{"compound": "Lu5Y6CuO18", "space_group": "Cm", "method": "r²SCAN", "density [g/cm^3]": 6.94, "formation energy ΔE_cp relative to the most competing phases [meV/atom]": 79, "cohesive energy [eV/atom]": 6.91}
{"compound": "monoclinic Sr₁₆PdSn₇O₃₂(010)", "space_group": "P2/m", "method": "r²SCAN", "surface formation energy [J m⁻²]": 1.1}
{"compound": "CuPt-ordered GaAlAs₂(112̄0)", "method": "r²SCAN", "surface formation energy [J m⁻²]": 0.8}
{"compound": "monoclinic La₆N₅F(101̄)", "space_group": "C2/m", "method": "r²SCAN", "molecular N₂ adsorption energy (DFT, r2SCAN) [eV]": -0.58}
{"compound": "NiRhP6", "space_group": "C2/m", "system": "(001) surface", "method": "r²SCAN", "surface formation energy [J m⁻²]": 1.0}
{"compound": "monoclinic AgSb₂O₆", "space_group": "C2/m", "method": "r²SCAN", "bulk elastic modulus [GPa]": 112}
{"compound": "rhombohedral CdAl₄P₄Se", "space_group": "R3m", "method": "HSE06", "computed VBM–CBM gap [eV]": 2.3}
{"compound": "orthorhombic Cu₂Nb₃O₁₀", "space_group": "Pbcn", "method": "r²SCAN", "remark": "the magnetic order is undecided", "energy of the lowest non-ferromagnetic order relative to the ferromagnetic state [meV per magnetic atom]": 0.0}